{"compound": "intermetallic Au3Ga2Al", "space_group": "Pmmn", "method": "r2SCAN", "reflectivity (450 nm) [%]": 71, "reflectivity (550 nm) [%]": 69, "reflectivity (633 nm) [%]": 67, "reflectivity (650 nm) [%]": 67}
{"compound": "intermetallic SrAgIn", "space_group": "Pnma", "method": "r2SCAN", "reflectivity (450 nm) [%]": 62, "reflectivity (550 nm) [%]": 64, "reflectivity (633 nm) [%]": 61, "reflectivity (650 nm) [%]": 60}
{"compound": "intermetallic SrAg3Ga9", "space_group": "C2/m", "method": "r2SCAN", "reflectivity (450 nm) [%]": 75, "reflectivity (550 nm) [%]": 76, "reflectivity (633 nm) [%]": 77, "reflectivity (650 nm) [%]": 77}
{"compound": "intermetallic Ti2Pd2Cu3", "space_group": "C2/m", "method": "r2SCAN", "reflectivity (450 nm) [%]": 51, "reflectivity (550 nm) [%]": 50, "reflectivity (633 nm) [%]": 51, "reflectivity (650 nm) [%]": 51}
{"compound": "intermetallic Sr2Zn5Al", "space_group": "Cmcm", "method": "r2SCAN", "reflectivity (450 nm) [%]": 54, "reflectivity (550 nm) [%]": 66, "reflectivity (633 nm) [%]": 68, "reflectivity (650 nm) [%]": 68}
{"compound": "Sc6Ru5Au", "space_group": "Immm", "method": "r2SCAN", "reflectivity (450 nm) [%]": 38, "reflectivity (550 nm) [%]": 46, "reflectivity (633 nm) [%]": 48, "reflectivity (650 nm) [%]": 48}
{"compound": "Nb4Mn5Al", "space_group": "P4/mmm", "method": "r2SCAN", "reflectivity (450 nm) [%]": 58, "reflectivity (550 nm) [%]": 58, "reflectivity (633 nm) [%]": 59, "reflectivity (650 nm) [%]": 59}
{"compound": "intermetallic ZrTi2V", "space_group": "P4/mmm", "method": "r2SCAN", "reflectivity (450 nm) [%]": 50, "reflectivity (550 nm) [%]": 50, "reflectivity (633 nm) [%]": 51, "reflectivity (650 nm) [%]": 51}
{"compound": "CaIn2As", "space_group": "Amm2", "method": "r2SCAN+rVV10", "reflectivity (450 nm) [%]": 57, "reflectivity (550 nm) [%]": 51, "reflectivity (633 nm) [%]": 48, "reflectivity (650 nm) [%]": 49}
{"compound": "Sc3Ni2IrAl3", "space_group": "P-62m", "method": "r2SCAN", "reflectivity (450 nm) [%]": 48, "reflectivity (550 nm) [%]": 57, "reflectivity (633 nm) [%]": 52, "reflectivity (650 nm) [%]": 51}
{"compound": "NbVMo4", "space_group": "P4/mmm", "method": "r2SCAN", "reflectivity (450 nm) [%]": 58, "reflectivity (550 nm) [%]": 59, "reflectivity (633 nm) [%]": 58, "reflectivity (650 nm) [%]": 58}
{"compound": "Sr2AgAu6Si", "space_group": "C2/m", "method": "r2SCAN", "reflectivity (450 nm) [%]": 57, "reflectivity (550 nm) [%]": 58, "reflectivity (633 nm) [%]": 64, "reflectivity (650 nm) [%]": 65}
{"compound": "titanium tantalum selenide Ti2TaSe6", "space_group": "P-31m", "method": "r2SCAN+rVV10", "reflectivity (450 nm) [%]": 24, "reflectivity (550 nm) [%]": 35, "reflectivity (633 nm) [%]": 44, "reflectivity (650 nm) [%]": 46}
{"compound": "intermetallic LaRhCuSn2", "space_group": "P21/m", "method": "r2SCAN", "reflectivity (450 nm) [%]": 40, "reflectivity (550 nm) [%]": 46, "reflectivity (633 nm) [%]": 49, "reflectivity (650 nm) [%]": 52}
{"compound": "NbRu2Zn", "space_group": "P4/mmm", "method": "r2SCAN", "reflectivity (450 nm) [%]": 61, "reflectivity (550 nm) [%]": 61, "reflectivity (633 nm) [%]": 55, "reflectivity (650 nm) [%]": 55}
{"compound": "barium gallium germanide Ba5Ga5Ge", "space_group": "P-6m2", "method": "r2SCAN", "reflectivity (450 nm) [%]": 49, "reflectivity (550 nm) [%]": 50, "reflectivity (633 nm) [%]": 50, "reflectivity (650 nm) [%]": 51}